Calculated properties

Formula, Space group, Theory, Remark, Formation energy per atom [eV per atom], observed
PdPt5, C2/m, mBEEF, doubtful: it includes the strain energy of another functional's geometry, -0.02, -
TaB2F8, C2/m, rev-vdW-DF2, -, -2.34, -
tetragonal Zr8Cr, "I4/mmm, no. 139", PET-OMat-S (machine-learned potential), -, 0.13, -
orthorhombic SrCuInS3, "Cmcm, no. 63", MACE-MPA-0+D3(BJ) (machine-learned potential), -, -1.10, -
monoclinic SrCa2YTe4, "P2/m, no. 10", AM05, doubtful: it includes the strain energy of another functional's geometry, -1.54, -
cubic Pb2AlBiO6, "Fm-3m, no. 225", LDA, doubtful: it includes the strain energy of another functional's geometry, -1.69, -
monoclinic Cr3AgSe8, "C2/m, no. 12", GGA-PBEsol, -, -0.11, -
Nb3TiGe2Sn2, P3m1, HSE, -, -0.23, -
monoclinic Ga4NbO8, "C2/m, no. 12", r²SCAN, -, -2.26, -
monoclinic SrCaRh2O6, "C2/m, no. 12", HSE, -, -1.69, -
monoclinic SnZrSe3Te, "Pm, no. 6", HSE, doubtful: it includes the strain energy of another functional's geometry, -0.82, -
Co12Cu3Pd, P-6m2, r²SCAN, doubtful: it includes the strain energy of another functional's geometry, 0.07, -
D019 Fe3Ge, P63/mmc, MACE-MPA-0 (machine-learned potential), -, -0.08, -
trigonal Cd3Ga3Si2SbO14, "P321, no. 150", r²SCAN, -, -2.09, -
trigonal CuPdAu7, "P-31m, no. 162", GGA-PBEsol, -, -0.03, -
tetragonal ScCrIr6, "P4/mmm, no. 123", GGA-PBEsol, -, -0.41, -
Sr2RuSe4, I4/mmm, SCAN, doubtful: it includes the strain energy of another functional's geometry, -1.13, -
monoclinic W2Sn3Se10, "C2/m, no. 12", LDA, doubtful: it includes the strain energy of another functional's geometry, -0.27, -
tetragonal Al2TeS, "P4/mmm, no. 123", MACE-MPA-0 (machine-learned potential), -, -0.26, -
tetragonal MnRu2Al3, "P4/mmm, no. 123", GGA-PBEsol, -, -0.51, -
triclinic C10H10Br2CdN6O2, "P-1, no. 2", HSE06+D3(BJ), doubtful: it includes the strain energy of another functional's geometry, -0.28, -
orthorhombic LaZn4Ga2, "Cmmm, no. 65", GGA-PBEsol, -, -0.35, -
tetragonal Al2Cu, "I41/amd, no. 141", r²SCAN, -, -0.09, "Al2Cu (θ, I4/mcm): formation enthalpy -40.2 kJ/mol"
Ir2AlGa, Fm-3m, LDA, -, -0.68, -
monoclinic SbMnSe5, "P21/m, no. 11", HSE, doubtful: it includes the strain energy of another functional's geometry, -0.20, -
monoclinic LaCoNiGa5, "C2/m, no. 12", SevenNet-0 (machine-learned potential), -, -0.50, -
Al2IBr, C2/m, r²SCAN+D3(BJ), -, -0.57, -
triclinic C10H6Br2N2O4, "P-1, no. 2", r²SCAN+D3(BJ), -, -0.29, -
HfNbMo2S8, P-6m2, r²SCAN+D3(BJ), -, -1.20, -
BaSrLiRuO6, F-43m, r²SCAN, -, -2.07, -
trigonal Co2AlGa2, "P-3m1, no. 164", GGA-PBEsol, -, -0.35, -
tetragonal AuBSe2, "I-42d, no. 122", SevenNet-l3i5 (machine-learned potential), -, 0.10, -